First-principles data

[r²SCAN] MnNbTi₃ (C2/m): shear modulus = 49.8 GPa, modulus of elasticity = 134 GPa, ν = 0.35, density = 6.14 g/cm³, bulk modulus B = 144 GPa, universal anisotropy index A^U = 0.38